Simulation summary

1. TiNi4Al5 in P4/mmm, substitutional Zn impurity at the Ni site (site 2 of 2), 1 out of 16: PET-OMat-S (machine-learned potential) substitution energy 1.41 eV